{"compound": "rock-salt LuBi", "space_group": "Fm-3m", "system": "-0.8% uniaxial strain along [111]", "method": "WC", "remark": "without LO-TO splitting", "highest optical phonon frequency at Γ [cm-1]": 123}
{"compound": "aluminium nitride", "system": "atomically thin sheet", "method": "PBEsol", "remark": "without LO-TO splitting", "highest optical phonon frequency at Γ [cm-1]": 865}
{"compound": "PdAs2", "space_group": "I4/mmm", "method": "vdW-DF-cx", "remark": "without LO-TO splitting", "highest optical phonon frequency at Γ [cm-1]": 178}
{"compound": "Sr₆CN₂Se", "space_group": "#123", "method": "r2SCAN", "remark": "without LO-TO splitting", "highest optical phonon frequency at Γ [cm-1]": 471}
{"compound": "Ge3Si", "space_group": "P-3m1", "system": "+1.6% uniaxial strain along [0001]", "method": "PET-OMAD-S (machine-learned potential)", "remark": "without LO-TO splitting", "highest optical phonon frequency at Γ [cm-1]": 385}
{"compound": "HgZn3S2Se2", "space_group": "P3m1", "method": "LDA", "remark": "without LO-TO splitting", "highest optical phonon frequency at Γ [cm-1]": 343}
{"compound": "CuCo₂Ni", "space_group": "#123", "method": "EAM (force field)", "remark": "without LO-TO splitting", "highest optical phonon frequency at Γ [cm-1]": 310}
{"compound": "GeSc₂S₄", "space_group": "#119", "method": "PBE", "remark": "without LO-TO splitting", "highest optical phonon frequency at Γ [cm-1]": 308}